DFT results

- stannite Cu₂ZnSiTe₄: DFT (r2SCAN) lattice thermal conductivity along a at 300 K by the Boltzmann equation in r2SCAN 9.20 W/(m K), lattice thermal conductivity along b at 300 K by the Boltzmann equation in r2SCAN 9.20 W/(m K), lattice thermal conductivity along c at 300 K by the Boltzmann equation in r2SCAN 7.30 W/(m K), free path beyond which half of the heat is carried at 300 K by the Boltzmann equation in r2SCAN 141.3 nm, mean lattice thermal conductivity with one isotope of each element at 300 K by the Boltzmann equation in r2SCAN 8.79 W/(m K), share of the heat-carrying phonons' scattering that is by four-phonon collisions at 300 K by the Boltzmann equation in r2SCAN 16.0 %
- MgSnO3 [R3c]: DFT (r2SCAN) lattice thermal conductivity along a at 300 K by the Boltzmann equation in r2SCAN 16.54 W/(m K), lattice thermal conductivity along b at 300 K by the Boltzmann equation in r2SCAN 16.54 W/(m K), lattice thermal conductivity along c at 300 K by the Boltzmann equation in r2SCAN 20.48 W/(m K), free path beyond which half of the heat is carried at 300 K by the Boltzmann equation in r2SCAN 90.7 nm, mean lattice thermal conductivity with one isotope of each element at 300 K by the Boltzmann equation in r2SCAN 18.34 W/(m K), share of the heat-carrying phonons' scattering that is by four-phonon collisions at 300 K by the Boltzmann equation in r2SCAN 2.8 %; vs observed: MgSnO3 (phase not stated): thermal conductivity = 0.0761 W/(cm K) (317.3 K, bulk density 5.18 g/cm3, water absorption 0.26%)